{"formula": "Mg5Au3", "sg": "I4/mcm", "case": "Zn substituting for Au (next to 10 Mg), 16.7% Zn", "xc": "r2SCAN meta-GGA", "remark": "doubtful", "density of states N(E) averaged over approximately EF ± 0.4 eV [states/eV per atom]": 0.230}
{"formula": "PtS2", "sg": "Pbca", "case": "2D sheet, 2 layers thick", "xc": "r2SCAN+rVV10", "energy of cleavage [J m⁻²]": 0.40}
{"formula": "CsCaMnCl6", "sg": "C2", "case": "neutral Cu interstitial, 27-atom cell", "xc": "r2SCAN+rVV10", "remark": "doubtful: the moment doesn't fit the electron count, so bands are partly filled on this k-mesh", "theoretical largest spacing between adjacent energy levels near the Fermi level [eV]": 1.617, "theoretical energy separation between the highest filled and lowest empty states [eV]": 0.000}
{"formula": "Ti6C5", "sg": "C2/m", "xc": "DFT-LDA", "density of states N(E) averaged over approximately EF ± 0.4 eV [states/eV per atom]": 0.327}
{"formula": "1T-VSe2", "case": "point defect Zr_V, substituted fraction x = 1/9", "xc": "PET-OMat-S (machine-learned potential)", "remark": "not the ground state; doubtful: it includes the strain energy of another functional's geometry", "substitution energy E_sub [eV]": -1.31}
{"formula": "MgV4O8", "sg": "Pm", "case": "neutral O vacancy (site 5 of 8), 26-atom cell", "xc": "DFT (PBEsol)", "density of states N(E) averaged over approximately EF ± 0.4 eV [states/eV per atom]": 0.546, "spin polarization near EF [%]": 71.31, "total spin magnetic moment of the cell [μ_B]": 11.5, "maximum local spin moment [μ_B]": 1.460}
{"formula": "Sc2Zr3C4", "sg": "C2/m", "case": "Hf substituting for Zr (6-fold site), 1 in 9", "xc": "DFT (PBEsol)", "density of states N(E) averaged over approximately EF ± 0.4 eV [states/eV per atom]": 0.394}
{"formula": "LiH3O2", "sg": "C2/m", "xc": "PBEsol+D3", "harmonic mean of the directional hole effective masses [m₀]": 3.342}
{"formula": "RbLaSiC4N8", "sg": "I-4", "xc": "DFT (PBEsol)", "theoretical largest spacing between adjacent energy levels near the Fermi level [eV]": 4.118, "theoretical energy separation between the highest filled and lowest empty states [eV]": 4.118}
{"formula": "Zr3NbC4", "sg": "Cmmm", "xc": "HISS", "density of states N(E) averaged over approximately EF ± 0.4 eV [states/eV per atom]": 0.166}
{"formula": "IrSb2(001) surface", "sg": "P21/c", "case": "9.1 Å thin film", "xc": "SCAN", "remark": "doubtful: it includes the strain energy of another functional's geometry", "specific surface energy [J m⁻²]": 1.14}
{"formula": "MnAu8Cu2(001) surface", "sg": "C2/m", "case": "12.1 Å thin film", "xc": "r2SCAN meta-GGA", "specific surface energy [J m⁻²]": 1.14}
{"formula": "In3Al2As5", "sg": "I-4m2", "xc": "r2SCAN+D4", "theoretical largest spacing between adjacent energy levels near the Fermi level [eV]": 0.857, "theoretical energy separation between the highest filled and lowest empty states [eV]": 0.857}
{"formula": "Ag2Al2TeSe3", "sg": "C2", "xc": "HSE06 hybrid DFT", "average bond length from Te to its 4 closest atoms [Å]": 2.691, "average bond length from Se to its 4 closest atoms [Å]": 2.548}
{"formula": "Be2ZnTe3", "sg": "Cc", "case": "(010) surface, 18.3 Å film", "xc": "HSE06 hybrid DFT", "theoretical min. direct gap [eV]": 2.864}
{"formula": "NbMoN2(11-20) surface", "sg": "P63/mmc", "case": "5.8 Å thin film", "xc": "r2SCAN meta-GGA", "vacuum work function [eV]": 3.71}
{"formula": "Cs2TlMnCl6(110) surface", "sg": "Fm-3m", "case": "7.5 Å thin film", "xc": "HSE06 hybrid DFT", "maximum local spin moment [μ_B]": 3.798}
{"formula": "AgIn3", "sg": "Pm-3m", "case": "neutral Ag-on-In antisite (8-fold site), 24-atom cell, In-rich", "xc": "DFT (PBEsol)", "remark": "doubtful", "E_form [eV]": -0.33}
{"formula": "Nb6Mn5Ru", "sg": "Immm", "case": "(001) surface, 6.5 Å film", "xc": "r2SCAN meta-GGA", "remark": "doubtful", "vacuum work function [eV]": 4.36}
{"formula": "chalcopyrite ZnSiSb2(110) surface", "case": "6.4 Å thin film", "xc": "optB88-vdW", "remark": "doubtful: it includes the strain energy of another functional's geometry", "specific surface energy [J m⁻²]": 0.63}
{"formula": "ScAgF4", "sg": "P21/c", "xc": "HSE06 hybrid DFT", "theoretical Eg [eV]": 4.22}
{"formula": "DyMoB4", "sg": "Pbam", "case": "(010) surface, 5.8 Å film", "xc": "DFT (PBEsol)", "vacuum work function [eV]": 4.18}
{"formula": "Pt3Pd(0001) surface", "sg": "P63/mmc", "case": "4.6 Å thin film", "xc": "DFT-LDA", "vacuum work function [eV]": 5.89}
{"formula": "AgC6F5", "sg": "Cmcm", "case": "point defect B_C (site 1 of 4), with 8.33% boron", "xc": "rVV10", "remark": "doubtful", "maximum local spin moment [μ_B]": 0.061}
{"formula": "TiCo2Al5", "sg": "I4/mmm", "case": "point defect Ru_Co, substituted fraction x = 1/8", "xc": "HSE06 hybrid DFT", "substitution energy E_sub [eV]": -0.65}
{"formula": "CaPtAl(010) surface", "sg": "Pbcm", "case": "7.5 Å thin film", "xc": "BEEF-vdW", "remark": "doubtful", "density of states N(E) averaged over approximately EF ± 0.2 eV [states/eV per atom]": 0.461}
{"formula": "Cu2Al3", "sg": "P-3m1", "case": "point defect Zn_Al (6-fold site), substituted fraction x = 1/18", "xc": "r2SCAN meta-GGA", "substitution energy E_sub [eV]": -0.10}
{"formula": "ScPd2Sn", "sg": "P63/mmc", "xc": "HSE06 hybrid DFT", "theoretical Eg [eV]": 0.00, "measured": "ScPd2Sn (BiF3 type, Fm-3m): band gap 0 eV (a metal, no gap)"}
{"formula": "CaBiSe2Br", "sg": "C2/m", "xc": "DFT (PBEsol)", "E_f [eV/atom]": -1.21}
{"formula": "YRu2Ga2C", "sg": "P4/mmm", "case": "point defect Va_Ga^{0}, 24-atom supercell, elemental reference states", "xc": "r2SCAN meta-GGA", "E_form [eV]": 1.25}
{"formula": "Ni5Al3", "sg": "Cmmm", "case": "point defect Ag_Ni (next to 6 Al and 7 Ni), substituted fraction x = 1/20", "xc": "OFR2", "density of states N(E) averaged over approximately EF ± 0.4 eV [states/eV per atom]": 0.474}
{"formula": "Sc4InSnC2(11-20) surface", "sg": "P-6m2", "case": "5.0 Å thin film", "xc": "AM05", "remark": "doubtful", "density of states N(E) averaged over approximately EF ± 0.2 eV [states/eV per atom]": 0.380}